First-principles data

Compound & Case & Method & Remark & Initial-state O 1s core-level shift (CLS) from the mean O binding energy in the defect-free film [eV] & O 1s binding energy shift in the initial-state approximation, relative to the same atom without the defect [eV] \\
\hline
InGaZnO4 in a low-density amorphous state at 5.24 g/cm³ & O atom (neighbours Ga at 1.82 Å (which has 3 O), Zn at 1.89 Å (4 O), Zn at 1.94 Å (4 O); 2.87 Å from the defect) at interstitial H (charge -1; as H on metal; nearest metals Ga at 1.6 Å, Zn at 3.1 Å, Zn at 3.2 Å, Ga at 3.2 Å and Zn at 3.3 Å) & DFT-r2SCAN & not checked against measurements; a learned potential made the glass; usually not the lowest form at this charge; without the cell's charged background, about 0.2 eV higher per unit of positive charge; with the core hole its sign may differ & -0.83 & -0.47 \\